r²SCAN predicts that Lu$_5$Si$_3$B (P6$_3$/mcm) has a Lu 5d partial density of states at the Fermi level per eV per Lu atom of 0.75, a Lu 4f partial density of states at the Fermi level per eV per Lu atom of 0.007, a Si 3p partial density of states at the Fermi level per eV per Si atom of 0.35 and a B 2p partial density of states at the Fermi level per eV per B atom of 0.94. r²SCAN predicts that MoPd$_5$Pt$_2$ (Pbam) has a Mo 4d partial density of states at the Fermi level per eV per Mo atom of 1.61, a Pd 4d partial density of states at the Fermi level per eV per Pd atom of 0.63 and a Pt 5d partial density of states at the Fermi level per eV per Pt atom of 0.72.